{"compound": "half-cell reaction [Sn(C6H5O7)(OH)2(H2O)]⁻ + 2 H⁺ + 2 e⁻ ⇌ [Sn(C6H5O7)(H2O)]⁻ + 2 H2O (aqueous)", "system": "ligand, in any protonation state: citrate", "method": "r²SCAN-D4/SMD//B3LYP-D4 with no outer waters", "remark": "the same calculation in ωB97M-V/SMD missed its lab check; the method's mean absolute error on like measurements is 0.26 V", "E⁰ vs. standard hydrogen electrode [V]": 0.17}
{"compound": "the aqueous half-reaction [WOF5(OH)]²⁻ + e⁻ ⇌ [WOF5(OH)]³⁻", "method": "LC-ωPBE-D3(BJ)/SMD//B3LYP-D4 with no outer waters and a literature proton hydration energy", "remark": "the same calculation in ωB97M-V/SMD missed its lab check; the method's mean absolute error on like measurements is 0.44 V", "E⁰ vs. standard hydrogen electrode [V]": -1.91}
{"compound": "redox couple [GeF2(OH)2(H2O)2] + 2 H⁺ + 2 e⁻ ⇌ [GeF2(H2O)] + 3 H2O (aq)", "method": "DLPNO-CCSD(T)/CBS//B3LYP-D4 plus ωB97M-V/SMD solvation with no outer waters", "remark": "the same calculation in ωB97M-V/SMD missed its lab check; the method's mean absolute error on like measurements is 0.29 V", "E⁰ vs. standard hydrogen electrode [V]": 0.18}
{"compound": "one-electron aqueous reduction converting [MoO2Cl2(OH)(H2O)]⁻ into [MoOCl2(OH)3]²⁻", "method": "PBE0-D3(BJ)/SMD//B3LYP-D4 with no outer waters and a literature proton hydration energy", "remark": "the same calculation in ωB97M-V/SMD missed its lab check; the method's mean absolute error on like measurements is 0.38 V", "E⁰ vs. standard hydrogen electrode [V]": -0.47}
{"compound": "aqueous [TiF(OH)4(H2O)]⁻ + H⁺ + e⁻ → [TiF(OH)3(H2O)2]⁻", "method": "r²SCAN-D4/SMD//B3LYP-D4 with 12 explicit outer waters", "remark": "the method's mean absolute error on like measurements is 0.30 V", "E⁰ vs. standard hydrogen electrode [V]": -0.98}
{"compound": "the aqueous half-reaction [Ni(NH3)5(H2O)]³⁺ + e⁻ ⇌ [Ni(NH3)5(H2O)]²⁺", "method": "r²SCAN-D4/SMD//B3LYP-D4 with 12 explicit outer waters", "remark": "the method's mean absolute error on like measurements is 0.30 V", "E⁰ vs. standard hydrogen electrode [V]": 1.07}
{"compound": "the aqueous half-reaction [VO2F(OH)]⁻ + H2O + H⁺ + e⁻ ⇌ [VOF(OH)2(H2O)]⁻", "method": "ωB97M-V/C-PCM//B3LYP-D4 with no outer waters", "remark": "the same calculation in ωB97M-V/SMD missed its lab check", "E⁰ vs. standard hydrogen electrode [V]": 0.39}